Simulation summary

Compound & System & Functional & Remark & Hf 4f7/2 binding energy (referenced to the vacuum level of the adsorbate-free surface, calibrated to one measured line) [eV] \\
\hline
pristine monoclinic HfO$_2$(001) & surface Hf atom (bonded to 6 O; 0.8 Å below the adsorbate-free surface's top heavy atom) beside intact adsorbed B2H6, coverage 0.95 per nm² & PBEsol ΔSCF on r2SCAN+rVV10 geometries & its lab check passed, but had no case like this; the surface is metastable, as it has a lower form; its calibration, in a metal, may not carry over; at best metastable, as a reacted form is lower; a bond of the surface opens; less sure for a transition metal in a compound & 21.62 \\